First-principles data

With detailed balance with unit sticking on rev-vdW-DF2, we obtain for Ti(C6H6)2 adsorbed on Al-terminated γ-TiAl(110) (remark: this method missed its lab check on binding energies) a log10(k_des/s⁻¹) at 200 °C of 9.6, a log10(k_des/s⁻¹) at 300 °C of 10.8 and a log10(k_des/s⁻¹) at 400 °C of 11.5.
With transition-state theory on r2SCAN+rVV10, we obtain for bis(ethylbenzene)molybdenum adsorbed on a full inhibitor layer of butanethiol (bound by BuSH → C4H9S* + ½ H2; 5.9 per nm²) on pristine Mo(110) (supercell area 1.54 nm², p_gas = 10 Pa) (remark: not checked against measurements; a structure isn't fully relaxed; with estimated vibrations) a lg θ_eq for molecular adsorption at 250 °C, with no reactions considered of -10.9.
With rev-vdW-DF2, we obtain for the band of the bend of SiH bonded to three Si (2 modes per cell) at the reacting site after the step Si-H* + MoO2Cl2 → Si-MoO2Cl* + HCl on H-terminated Si(100)-(2×1) (one H per dimer atom) (A_cell = 1.2 nm²) (remark: the product may have lower forms) an intensity-weighted band center in the harmonic approximation of 591 cm^-1.
Calculations on a Si atom (bonded to 4 Si at 2.32 to 2.39 Å; 2.5 Å from the defect's centre; 1.4 Å into the Si from the interface) at an O vacancy with added H (charge 0; spin moment 1 μB; 1.1 Å into the Si from the interface) in a stack of SiO2 on Si(001) (model 2) with HSE06 (remark: one small model of the interface; the passivant doesn't stay bonded at the defect) yield a Si IAO charge (ground state) of -0.14 e.
With ωB97X-D3(BJ), we obtain for gaseous GeH3(OMe) (name: methoxygermane) a distance from the Ge centre to the nearest ligand H atom of 1.528 angstrom, a max. central atom-ligand distance d(Ge-H) of 1.539 angstrom, a Ge–O distance of 1.779 angstrom, a θ_min(H–Ge–H) of 110 °, a widest H–Ge–H angle of 112 ° and a narrowest H–Ge–O angle of 105 °.
Calculations on gaseous TiCl3(NEtMe) with PBE0-D3(BJ) yield a min. d(Ti-Cl) (central atom–ligand) of 2.189 angstrom, a longest Ti–Cl coordination distance at the Ti center of 2.207 angstrom, a Ti-N internuclear separation (center-ligand) of 1.823 angstrom, a q_IAO of the central Ti of 1.22 e and a Bader charge of the central Ti atom of 2.07 e.
With ωB97M-V//r2SCAN+rVV10, we obtain for ZrCl4 adsorbed on a β-Si3N4(0001) surface terminated with 6.0 OH nm⁻² and 6.0 NH nm⁻² (non-dissociative adsorption, θ = 0.67 nm⁻²) (remark: not checked against measurements; the surface is metastable, as it has a lower form; a bond of the surface opens) an adsorption energy (negative if bound) of -1.55 eV.
With optB88-vdW//rev-vdW-DF2, we obtain for the reaction PH2* → PH* + H* on Al/Ni-terminated NiAl(110) (remark: not checked against measurements) a reaction energy with each species adsorbed separately of -0.53 eV.
With r2SCAN+rVV10, we obtain for an MFM capacitor of tetragonal (P4mm) BaTiO3 (001) with its Ru-terminated RuAl(001) top and bottom electrodes shorted (16 cation planes thick, ending in TiO2 below and BaO above, CsCl-type RuAl strained to fit the film, abrupt single-domain model, polarized toward the top interface, planes counted from the interface that the polarization points away from) (remark: not checked against measurements; the electrode is strained by up to 5.9%) a plane-resolved DOS at E = E_F in cation plane no. 7 of 0.00018 per eV per cation, a plane-resolved DOS at E = E_F in cation plane no. 8 of 4.4e-06 per eV per cation, a plane-resolved DOS at E = E_F in cation plane no. 9 of 0.00049 per eV per cation, a plane-resolved DOS at E = E_F in cation plane no. 10 of 2.3e-05 per eV per cation, a plane-resolved DOS at E = E_F in cation plane no. 11 of 0.0033 per eV per cation and a plane-resolved DOS at E = E_F in cation plane no. 12 of 0.00018 per eV per cation.
Calculations on aqueous [Ru(OH)3(H2O)3] (octahedral, doublet) with ωB97M-V/SMD//B3LYP-D4 with no outer waters yield a Ru IAO atomic charge of 1.30 e, an average IAO charge per water ligand of 0.15 e, a mean IAO partial charge on the OH ligands of -0.58 e, an IAO charge on the most positive H of 0.436 e and a spin population ρ_s(Ru) of 0.87.
With r2SCAN+rVV10, we obtain for ZrO2:Y (Pca2₁, 6.25% cation-site substitution, 1.56% of O sites vacant for charge balance) ((111) epitaxial film, biaxial strain of -1%, alloy modelled by one Zr30Y2O63 SQS, spatially uniform switching by oxygen transit through the metal planes, via Pbcm) a mean anion shift relative to the cation sublattice of 0.705 angstrom and a path-averaged effective charge of an anion of -2.01 e.
Calculations on ruthenium diffusion by exchange with a vacancy in Os in P63/mmc, #194 (substitutional on the Os site, paired with V_Os) with r2SCAN yield a net Bader charge of the Ru atom in the transition state of 0.06 e, a magnetic moment of Ru at the transition state of 0.0 μB, a relaxation volume at the saddle point of -1.5 Å^3 and a shortest Ru–Os separation in the transition-state geometry of 2.40 angstrom.
With r2SCAN, we obtain for an O atom (bonded to 4 In; 2.36 Å from the defect) at an O vacancy holding one H (charge -1; as H on metal; the missing O was bonded to 4 In; nearest metals In at 2.2 Å, In at 2.4 Å, In at 2.5 Å, In at 2.6 Å and In at 2.6 Å) in amorphous In-Ga-Zn oxide (In:Ga:Zn = 10:1:1) (remark: such values missed their lab check; a learned potential made the glass; it may ionize in a larger cell; metals trap two of the electrons, and in HSE06 such forms are almost never as stable as charge +1) a ¹⁷O quadrupolar coupling constant C_Q of 2.39 MHz and an asymmetry parameter η of the electric field gradient tensor of 0.57.
With transition-state theory on optB88-vdW//r2SCAN+rVV10, we obtain for the reaction HfCpCl3 → HfCl3* + C5H5* (HfCpCl3 = trichloro(cyclopentadienyl)hafnium) at a full inhibitor layer of butanethiol (bound by BuSH → C4H9S* + ½ H2; 6.1 per nm²) on pristine Cu(111) (supercell area 1.48 nm², p_gas = 10 Pa) (remark: not checked against measurements; a surface atom is drawn up, over an unknown barrier; from a constrained structure, not a true saddle; its electronic state is in doubt; the final products' energy is unknown; with estimated vibrations) a log10 of the net rate per site in s⁻¹ at 150 °C, ignoring competing reactions of -44.7, a log10 of the net rate per site in s⁻¹ at 250 °C, ignoring competing reactions of -36.4 and a log10 of the net rate per site in s⁻¹ at 350 °C, ignoring competing reactions of -30.7.
With r2SCAN, we obtain for Ta in Im-3m, #229 (fully relaxed (110)[1-10] shear deformation) a τ_true at shear strain γ = 1.4% of 0.70 GPa, a τ_true at shear strain γ = 3.5% of 1.83 GPa, a τ_true at shear strain γ = 7% of 3.63 GPa, a τ_true at shear strain γ = 8.8% of 4.37 GPa, a τ_true at shear strain γ = 9.6% of 4.63 GPa and a τ_true at shear strain γ = 10.5% of 4.72 GPa.
Calculations on an isolated pair of neutral K and Cr atoms (lowest electronic state found) with scalar-relativistic r2SCAN yield a gap from the lowest to the next electron configuration found with the atoms 2.4 Å apart of 0.78 eV, a gap from the lowest to the next electron configuration found with the atoms 2.6 Å apart of 0.70 eV and a gap from the lowest to the next electron configuration found with the atoms 2.8 Å apart of 0.64 eV.
With transition-state theory on ωB97M-V//r2SCAN+rVV10, we obtain for the reaction O-H* + InMe3 → O-InMe2* + CH4 (InMe3 = trimethylindium) at a full inhibitor layer of (dimethylamino)trimethylsilane (bound by SiMe3(NMe2) + H* → SiC3H9* + C2H7N; 2.8 per nm²) on a-SiO2 with an OH site density of 4.1 sites/nm² (supercell area 1.45 nm², p_gas = 10 Pa) (remark: not checked against measurements; one patch of a glass that a learned potential made; the slab has a lower form; with estimated vibrations) an Arrhenius activation energy of the reaction from the adsorbed state at 250 °C of 1.30 eV, a base-10 logarithm of the unimolecular rate constant from the adsorbed state in s⁻¹ at 250 °C of -3.1, a log10 k_r (reverse reaction, k_r in s⁻¹) at 250 °C of -5.7 and a log10 of the reaction probability at 250 °C of -13.7.
With CCSD(T)//ωB97X-D3(BJ), we obtain for the gas-phase dissociative ionization e⁻ + MoF3(NH2) → MoF2(NH2)⁺ + F + 2 e⁻ (remark: not checked against measurements) a thermochemical threshold E_th(0 K) of 12.93 eV.
Calculations on the gas-phase reaction Mo(EtCp)(CO)2(NO) → Mo(EtCp)(CO)2 + NO with r2SCAN-D4//PBE0-D3(BJ) (remark: not checked against measurements; a ground state's spin is unsure) yield a BDE_298 of 369.3 kJ mol⁻¹.
With rev-vdW-DF2, we obtain for the Mo2N(001) slab (β phase, Mo/N termination) with MoO2(HBr)(NH2)Br adsorbed (remark: some starts fell apart, so it may be short-lived) a shortest Mo(adsorbate)–Mo(surface) bond length of 2.69 angstrom, a closest Br(ads)–Mo(surf) contact of 2.64 angstrom, a closest N(ads)–Mo(surf) contact of 2.15 angstrom, a closest O(ads)–Mo(surf) contact of 1.98 angstrom, a largest Mo-Br bond length inside the adsorbate of 2.99 angstrom and a Br–H bond length in the adsorbate of 1.44 angstrom.
Calculations on the reaction Ta((CH3)3CN)(N(CH3)2)3(g) + 6 Al(C2H5)3(g) → Al3Ta(s) + 3 Al(N(CH3)2)(C2H5)2(g) + (CH3)3CNH2(g) + 12 C2H4(g) + 5 H2(g) with r2SCAN+rVV10//rev-vdW-DF2 (remark: this method missed its lab check, putting depositions too far uphill) yield a reaction energy (electronic) of 9.83 eV, a ΔG at 200 °C with each gas at 1 bar of -0.14 eV, a ΔG at 300 °C with each gas at 1 bar of -1.92 eV and a ΔG at 400 °C with each gas at 1 bar of -3.68 eV.
With optB88-vdW//rev-vdW-DF2, we obtain for the reaction cyclo[C(CH3)N(CH3)SiN(CH3)]* → SiN(C(CH3)(NCH3))(CH3)* on Ru(10-11) (remark: the same calculation in rev-vdW-DF2 missed its lab check) an activation energy from the adsorbed reactant of 0.18 eV.
Calculations on a gain peak (mostly the bend of OH bonded to two Hf and Mo; the lower in wavenumber of 2 such) in the infrared difference spectrum (after less before, reacting groups only, field normal to the surface, 20 cm-1 line width) of the step Mo(CO)6 → Mo(CO)5* + CO on hydroxylated m-HfO2(-111) with 2.3 terminal and 2.3 bridging OH groups per nm² (A_cell = 1.3 nm²) with r2SCAN+rVV10 (remark: not checked against measurements; the product may have lower forms) yield an IR intensity gained per cell (single-line equivalent at equal height) of 2.2 km/mol.
With B2GP-PLYP-D3(BJ)//ωB97X-D3(BJ), we obtain for the gas-phase dissociative electron attachment e⁻ + CoH(chd) → CoH⁻ + chd (chd: 1,3-cyclohexadiene) (remark: not checked against measurements; spin-contaminated; a ground state's spin is unsure) a thermochemical threshold E_th(0 K) of 1.13 eV.